Simulation summary

| formula | case | theory | remark | E° vs SHE [V] |
|---|---|---|---|---|
| aqueous half-reaction [Ge(OH)3(H2O)2]⁺ + 2 H⁺ + 2 e⁻ ⇌ [Ge(OH)(H2O)3]⁺ + H2O | - | ωB97M-V/SMD//B3LYP-D4 with no outer waters | this method missed its lab check; the method's mean absolute error on like measurements is 0.49 V | -0.10 |
| aqueous half-reaction [FeF(H2O)5]²⁺ + e⁻ ⇌ [FeF(H2O)5]⁺ | - | LC-ωPBE-D3(BJ)/SMD//B3LYP-D4 with no outer waters and a literature proton hydration energy | the same calculation in ωB97M-V/SMD missed its lab check; the method's mean absolute error on like measurements is 0.44 V | 1.36 |
| aqueous half-reaction [MoO2F(OH)(H2O)2] + H⁺ + e⁻ ⇌ [MoOF(OH)2(H2O)2] | - | PBE0-D3(BJ)/SMD//B3LYP-D4 with 12 explicit outer waters | the method's mean absolute error on like measurements is 0.19 V | 0.26 |
| aqueous half-reaction [RuF2(OH)3(H2O)]⁻ + H⁺ + e⁻ ⇌ [RuF2(OH)2(H2O)2]⁻ | - | r²SCAN-D4/SMD//B3LYP-D4 with no outer waters | the same calculation in ωB97M-V/SMD missed its lab check; the method's mean absolute error on like measurements is 0.26 V | -0.31 |
| aqueous half-reaction [Pt(OH)2(H2O)4]²⁺ + 2 H⁺ + 2 e⁻ ⇌ [Pt(H2O)4]²⁺ + 2 H2O | - | ωB97M-V/C-PCM//B3LYP-D4 with no outer waters | the same calculation in ωB97M-V/SMD missed its lab check | 1.31 |
| the aqueous half-reaction [Co(C2H3O2)(H2O)5]²⁺ + e⁻ ⇌ [Co(C2H3O2)(H2O)5]⁺ | ligand, in any protonation state: acetate | ωB97M-V/SMD//B3LYP-D4 with no outer waters and a literature proton hydration energy | this method missed its lab check; the method's mean absolute error on like measurements is 0.49 V | 2.32 |
| aqueous half-reaction [MoO2(OH)2(H2O)] + H⁺ + e⁻ ⇌ [MoO(OH)3(H2O)] | - | r²SCAN-D4/SMD//B3LYP-D4 with 12 explicit outer waters | the method's mean absolute error on like measurements is 0.30 V | -0.10 |
| the aqueous half-reaction [MoO2F2(H2O)2] + e⁻ ⇌ [MoOF2(OH)2]⁻ + H2O | - | ωB97M-V/SMD//B3LYP-D4 with no outer waters and a literature proton hydration energy | this method missed its lab check; the method's mean absolute error on like measurements is 0.49 V | 0.35 |
| the aqueous half-reaction [CoCl4(H2O)2]⁻ + e⁻ ⇌ [CoCl4]²⁻ + 2 H2O | - | PBE0-D3(BJ)/SMD//B3LYP-D4 with 12 explicit outer waters | the method's mean absolute error on like measurements is 0.19 V; a closed shell was kept, though an open one is lower | 2.19 |
| the aqueous half-reaction [Co(C2H6O7P2)(H2O)4]⁺ + e⁻ ⇌ [Co(C2H6O7P2)(H2O)4] | ligand, in any protonation state: 1-hydroxyethane-1,1-diphosphonate | r²SCAN-D4/SMD//B3LYP-D4 with no outer waters and a literature proton hydration energy | the same calculation in ωB97M-V/SMD missed its lab check; the method's mean absolute error on like measurements is 0.26 V | 1.23 |
| aqueous half-reaction [Pd(OH)4(H2O)2] + 2 e⁻ ⇌ [Pd(OH)4]²⁻ + 2 H2O | - | ωB97M-V/C-PCM//B3LYP-D4 with no outer waters and a literature proton hydration energy | the same calculation in ωB97M-V/SMD missed its lab check | 0.83 |
| 1e⁻ reduction of aqueous [NiF2(H2O)4]⁺ | - | PBE0-D3(BJ)/SMD//B3LYP-D4 with 12 explicit outer waters | the method's mean absolute error on like measurements is 0.19 V | 2.60 |
| aqueous half-reaction [MoOF2(OH)3]²⁻ + H⁺ + e⁻ ⇌ [MoF2(OH)4]²⁻ | - | r²SCAN-D4/SMD//B3LYP-D4 with 12 explicit outer waters | the method's mean absolute error on like measurements is 0.30 V | -0.62 |
| aqueous half-reaction [Cu(C2H7NO)(H2O)4]²⁺ + e⁻ ⇌ [Cu(C2H7NO)(H2O)2]⁺ + 2 H2O | ligand, in any protonation state: ethanolamine | PBE0-D3(BJ)/SMD//B3LYP-D4 with no outer waters and a literature proton hydration energy | the same calculation in ωB97M-V/SMD missed its lab check; the method's mean absolute error on like measurements is 0.38 V | 0.36 |
| aqueous half-reaction [TeOF5]⁻ + 2 H⁺ + 2 e⁻ ⇌ [TeF5]⁻ + H2O | - | ωB97M-V/C-PCM//B3LYP-D4 with no outer waters | the same calculation in ωB97M-V/SMD missed its lab check | 1.32 |
| aqueous half-reaction [Cu(NCS)(H2O)5]⁺ + e⁻ ⇌ [Cu(NCS)(H2O)3] + 2 H2O | ligand, in any protonation state: thiocyanate | LC-ωPBE-D3(BJ)/SMD//B3LYP-D4 with no outer waters and a literature proton hydration energy | the same calculation in ωB97M-V/SMD missed its lab check; the method's mean absolute error on like measurements is 0.44 V | 0.83 |